## SiC [F-43m, No. 216], vacancy on the Si sublattice at the C core of the Lomer edge dislocation, Burgers vector 1/2⟨110⟩, line along ⟨110⟩, glide plane (001), core structure: 5/7 ring, one defect per 12.3 Å of line
r2SCAN results
remark: the crystal between the cell's cores is strongly sheared; a neighbour fills the vacancy at the core or in the bulk
distance of the lowest-energy site from the dislocation core centre, charge state +1: 0.9 angstrom

## clean NiSi(010) (Pnma setting, b the shortest axis), O atom (bonded to C, and to Si of the surface) of intact adsorbed dicobalt hexacarbonyl tert-butylacetylene, coverage 0.44 per nm²
RPBE ΔSCF on r2SCAN+rVV10 geometries results
remark: not checked against measurements; the thin slab distorts; the surface is metastable, as it has a lower form; partly dissociated, with a bond stretched by over 18%; a bond of the surface opens
ΔEB(O 1s) + Φ(adsorbate-free surface), relative to gaseous Co2(CO)6(HC≡CtBu), O bonded to C: -2.46 eV

## indium zinc oxide (amorphous, 1 In per 1 Zn), O atom (neighbours Zn at 1.90 Å (which has 4 O), Zn at 1.95 Å (4 O), Zn at 1.99 Å (4 O), In at 2.25 Å (5 O); 2.86 Å from the defect) at interstitial H (charge -1; as H on metal; nearest metals In at 1.8 Å, In at 2.7 Å, Zn at 2.9 Å, In at 2.9 Å and Zn at 3.5 Å)
r2SCAN results
remark: such values missed their lab check; a learned potential made the glass; the structure isn't a minimum in HSE06; usually not the lowest form at this charge
¹⁷O C_Q: -2.55 MHz
asymmetry ηQ of the quadrupole coupling tensor: 0.65

## HBr-modified α-MoO3(010) (7.0 molecules/nm² adsorbed on the bare surface), removal of one surface atom as H2O(g), 1.29 nm² cell
RPBE//r2SCAN+rVV10 results
remark: not checked against measurements; a rebuilt layer, which a real surface needn't reach; an upper bound; the slab may be too thin
energy of removal at the most favourable site found, using surface ligands where any are needed: 0.11 eV

## bare Cu(100) surface, ordered monolayer of the carboxylic acid C12H22O2 (R-COOH → RCOO* + ½ H2, R = undec-10-enyl), 5.26 molecules per nm², 2 per cell
r2SCAN+rVV10 on rev-vdW-DF2 geometries results
remark: this kind of calculation missed its lab check; such changes were mostly too negative
work function change upon coating: -0.59 eV

## wurtzite GaN, Cd(Ga)–Mg(Ga) complex, charge 0, spin 1, about Cs symmetry, nucleus: Mg with 4 N at 2.02 to 2.06 Å, part of the defect, 2.06 Å from the atom with the most spin
HSE06 results
remark: the isotropic part lacks core polarization
smallest-magnitude principal value of the ²⁵Mg hyperfine tensor: 1.70 MHz
magnesium-25 hyperfine interaction along the principal axis of second-strongest coupling: 2.61 MHz
²⁵Mg HFC principal component Aii (largest in magnitude): 2.65 MHz

## O vacancy with 2 La in place of 2 Hf beside it near the interface of amorphous HfO2 on monolayer MoS2, 1.1 Å into the amorphous HfO2 from interface 1
TASK results
remark: one site in one model; the defect moves or rebonds away from this site; a nearby site is lower; a lower state of another sort isn't counted; includes a wider rearrangement of the stack; the same calculation in HSE06 missed its lab check
ε(+1/0) − E_VBM (monolayer MoS2): 0.83 eV

## AlN(10-10) slab whose top Al atoms each carry one NH2 and whose top N atoms each carry one H, recoil ejection of H from the surface, kick along the outward normal to the H atom, which has 1 H-N bond to the surface and is outermost, 0.93 nm² cell at 0 K, one trajectory after a recoil of 5.518 eV
r2SCAN molecular dynamics results
potential energy change at 1.77 fs: 1.93 eV
potential energy change at 4.25 fs: 4.00 eV
potential energy change at 9.01 fs: 4.79 eV
potential energy change at 15.47 fs: 4.98 eV
potential energy change at 22.55 fs: 5.05 eV